DFT results

crystal & system & theory & remark & clamped static relative permittivity perpendicular to the c axis & static k value along c at fixed strain \\
\hline
wz-Al0.83Sc0.17N with a cation-site Y concentration of 4.17% & σ = 0, single SQS configuration, Al38Sc8Y2N48 & r²SCAN & - & 9.01 & 11.28 \\
Be-doped wurtzite GaN with 18.8% cation substitution and compensating N vacancies on 6.25% of N sites & σ = 0, single SQS configuration, Ga39Be9N45 & r2SCAN+rVV10 & not checked against measurements & 9.16 & 10.37 \\
wurtzite AlN alloyed with Mg and V at 8.33% and 4.17% of the cation sites, respectively & σ = 0, single SQS configuration, Al42Mg4V2N48 & HSE06 & - & 8.38 & 10.04 \\
wurtzite AlN with Mg on 8.33% of the cation sites and Si on 8.33% of the cation sites & (0001) film at -2% biaxial strain, one quasi-random Al40Mg4Si4N48 cell & LDA & not checked against measurements & 7.97 & 9.36 \\
wurtzite GaN alloyed with Ca and Ti at 8.33% and 8.33% of the cation sites, respectively & σ = 0, single SQS configuration, Ga40Ca4Ti4N48 & LDA & not checked against measurements & 10.99 & 13.39 \\
wurtzite-phase AlN & (0001) film, equibiaxial strain -3% (tensile positive) & r2SCAN+rVV10 & not checked against measurements & 7.34 & 8.66 \\
wurtzite AlN alloyed with Ca and Zr at 16.7% and 16.7% of the cation sites, respectively & (0001) film, biaxial strain ε = +3%, one quasi-random cation arrangement in an Al32Ca8Zr8N48 cell & LDA & not checked against measurements & 11.16 & 15.40 \\
wurtzite ZnO with Ca on 4.17% of the cation sites & stress-free, one quasi-random Zn46Ca2O48 cell & PBEsol & not checked against measurements & 9.76 & 10.70 \\
wz-ZnO with a cation-site Ca concentration of 8.33% & (0001) film, biaxial strain ε = -3%, one quasi-random cation arrangement in a Zn44Ca4O48 cell & LDA & not checked against measurements & 8.74 & 9.32 \\
wurtzite AlN alloyed with Mg and Ti at 16.7% and 16.7% of the cation sites, respectively & (0001) film, biaxial strain ε = +2%, one quasi-random cation arrangement in an Al32Mg8Ti8N48 cell & LDA & not checked against measurements & 10.07 & 13.85 \\
wurtzite AlN with B on 8.33% of the cation sites & (0001) film at +2% biaxial strain, one quasi-random Al44B4N48 cell & LDA & not checked against measurements & 8.82 & 10.31 \\
wurtzite AlN with La on 33.3% of the cation sites & (0001) film at -1% biaxial strain, one quasi-random Al32La16N48 cell & LDA & not checked against measurements & 16.71 & 18.26 \\
Hf-substituted wurtzite AlN (cation-site fraction 6.25%) with compensating cation vacancies (cation-site fraction 2.08%) & (0001) film, biaxial strain ε = -2%, one quasi-random cation arrangement in an Al44Hf3N48 cell & LDA & not checked against measurements & 8.42 & 10.04 \\
wurtzite ZnO with Mg on 33.3% of the cation sites & (0001) film at +1% biaxial strain, one quasi-random Zn32Mg16O48 cell & r2SCAN+rVV10 & not checked against measurements & 7.39 & 8.54 \\
wurtzite Ga0.75Sc0.25N with Y on 2.08% of the cation sites & stress-free, one quasi-random Ga35Sc12YN48 cell & LDA & not checked against measurements & 10.81 & 13.15 \\
wurtzite AlN with Mg on 8.33% of the cation sites and Zr on 8.33% of the cation sites & (0001) film at 0% biaxial strain, one quasi-random Al40Mg4Zr4N48 cell & r²SCAN & not checked against measurements & 8.62 & 11.17 \\